Task: estimate the DFT-HSE06 result for a (100)-oriented film of AgAl2Cu4 (around 8 Å in thickness, indices relative to the ordered structure's axes, outermost Ag exchanged for Ni).
Answer: workfunction 4.13 eV

Task: estimate the rev-vdW-DF2 result for Y2OBr2 (C2/m).
Answer: average DOS within approximately ±0.4 eV of the Fermi level 0.510 states/eV per atom

Task: estimate the DFT-HSE06 result for Al2AsIn2Sb3(010) surface (P1) (film 4.4 angstroms in thickness).
Answer: EA 3.48 eV

Task: estimate the r2SCAN+SOC result for Au9AgIn2 (P4/mmm).
Answer: average DOS within approximately ±0.4 eV of the Fermi level 0.309 states/eV per atom

Q: What does LAK give for Al9NiPt3Ti2 (R3) (remark: doubtful: it includes the strain energy of another functional's geometry)?
A: The energy relative to the composition-weighted average of PtNiAl3 and PtTiAl3 in their P3m1 forms is 64.94 meV/atom.

Q: What does rMS-RPBEl give for Co4Ni15Pt (P4/mmm)?
A: The average DOS within approximately ±0.4 eV of the Fermi level is 1.034 states/eV per atom, the DOS spin polarization near EF is -67.05 % and the largest atomic spin magnetic moment is 1.926 Bohr magnetons.

Task: estimate the DFT-PBEsol result for W(Ti) in AuH3Ti3 (Pm-3n) (1-in-12 replacement).
Answer: average DOS within approximately ±0.4 eV of the Fermi level 0.583 states/eV per atom

Task: estimate the MACE-MPA-0 (machine-learned potential) result for CaMg4Pd2(001) surface (P42/mnm) (film 8.8 angstroms in thickness).
Answer: surface energy 0.83 J m⁻²

Q: What does DFT-HSE06 give for BaBi2Li2Sr(11-20) surface (P-3m1) (film 9.9 angstroms in thickness)?
A: The theoretical bandgap is 1.05 eV.

Q: What does PET-OMat-S (machine-learned potential) give for Cu2MnSiS4 (I-42m) (remark: without LO-TO splitting)?
A: The highest optical phonon frequency at Γ is 476 1/cm.

Task: estimate the DFT-PBEsol result for GaN6Sc5(010) surface (C2/m) (film 14.1 angstroms in thickness).
Answer: EA 3.04 eV

Task: estimate the HISS result for Nb2Pt(101) surface (I4/mcm) (film 12.0 angstroms in thickness) (remark: doubtful: it includes the strain energy of another functional's geometry).
Answer: surface energy 2.77 J m⁻²

Q: What does PBEsol+DMFT give for Ge2NbTa2(100) surface (P4/mbm) (film 6.8 angstroms in thickness)?
A: The largest long-lived d-shell local moment in the paramagnetic state is 0.137 Bohr magnetons, the highest instantaneous on-site magnetic moment of the d electrons is 1.736 Bohr magnetons and the effective mass enhancement is 1.037.

Task: estimate the SOGGA11-X result for Ga2GeS (I-42d).
Answer: mean atomic volume 22.5 A^3/atom

Task: estimate the r2SCAN+rVV10 result for Mn substituting for W (next to 6 Mo and 2 W) in W5Mo7 (C2/m) (1 in 15).
Answer: average DOS within approximately ±0.4 eV of the Fermi level 0.514 states/eV per atom, DOS spin polarization near EF 6.23 % and largest atomic spin magnetic moment 3.338 Bohr magnetons

Q: What does r2SCAN+D4 give for Se(S) in Hg2STe2Zn (I-4m2) (1-in-5 replacement)?
A: The substitutional energy is -0.02 eV.

Task: estimate the DFT-HSE06 result for Se2TeZr3 (R32).
Answer: theoretical bandgap 0.00 eV

Q: What does DFT-r2SCAN give for PRuSe (P21/c)?
A: The unit cell dimension a is 5.936 Å, the cell parameter along the b axis is 5.949 Å, the c is 6.016 Å, the crystal density is 7.116 g/cm³, the average nearest-neighbor distance ⟨dNN⟩ is 2.393 Å and the lattice angle β of the conventional cell is 112.0 °.
When it is measured, the density is 7.14 g/cm³ (arsenopyrite type, 298 K, X-ray density).

Task: estimate the DFT-HSE06 result for Al8Mn4Sc (I4/mmm).
Answer: average DOS within approximately ±0.4 eV of the Fermi level 0.333 states/eV per atom

Task: estimate the rev-vdW-DF2 result for a neutral Ba vacancy (8-fold site) in Ba2Bi (I4/mmm) (30-atom cell, Bi-rich) (remark: doubtful: it includes the strain energy of another functional's geometry).
Answer: formation enthalpy -0.84 eV

Task: estimate the DFT-r2SCAN result for Ge2Ir3SiTi3 (P-62m) (remark: doubtful: the cell and its end members may not have kept one structure).
Answer: energy relative to the composition-weighted average of TiIrGe and TiIrSi in their P-62m forms -22.54 meV/atom

Task: estimate the HISS result for C(Ge) in GeSi6Sn (Pmm2) (1-in-4 replacement).
Answer: theoretical maximum gap around the Fermi energy 0.833 eV and theoretical E_gap (HOMO-LUMO) 0.833 eV

Task: estimate the SevenNet-0 (machine-learned potential) result for Ba2MgF6 (P-3m1).
Answer: C44 31.93 GPa, Poisson's ratio (Hill) 0.304, polycrystalline longitudinal elastic wave velocity vl 4.680 km s⁻¹, shear sound speed (polycrystalline) 2.482 km s⁻¹ and Debye characteristic temperature from elastic data 334.7 K

Q: What does DFT-HSE06 give for AuCaSnY(110) surface (F-43m) (film 12.9 angstroms in thickness)?
A: The workfunction is 3.37 eV.

Q: What does BEEF-vdW give for Se4Sr5Te(001) surface (I4/m) (film 9.4 angstroms in thickness)?
A: The ionisation energy is 4.74 eV.

Task: estimate the DFT-r2SCAN result for a neutral Ti vacancy in Ti2WGe2 (P4/mbm) (30-atom cell, from the pure elements).
Answer: formation enthalpy 2.95 eV

Q: What does DFT (LDA) give for FeZr3 (P4/mmm)?
A: The average DOS within approximately ±0.2 eV of the Fermi level is 1.113 states/eV per atom, the mean magnitude of the group velocity on the Fermi surface is 3.197 10⁵ m/s, the DOS spin polarization near EF is -0.53 % and the largest atomic spin magnetic moment is 0.872 Bohr magnetons.

Q: What does DFT-HSE06 give for neutral C(i) in In9Mg2Sr (P4/mmm) (relative to the pure elements, supercell of 24 atoms) (remark: doubtful: it includes the strain energy of another functional's geometry)?
A: The formation enthalpy is 2.51 eV.

Q: What does DFT-HSE06 give for Se(Te) (site 7 of 7) in Hg6MgTe7 (Cm) (1-in-21 replacement)?
A: The substitutional energy is 0.01 eV.

Task: estimate the vdW-DF3-opt2 result for Cu4HfZn (F-43m).
Answer: average DOS within approximately ±0.4 eV of the Fermi level 0.297 states/eV per atom

Q: What does r2SCAN+SOC give for Cd(Ti) in C54-Si2Ti (1-in-12 replacement)?
A: The average DOS within approximately ±0.4 eV of the Fermi level is 0.343 states/eV per atom.

Q: What does HISS give for the (100) surface of Cd2HgTe3 (Pmn21) (6.9 Å film)?
A: The EA is 3.64 eV.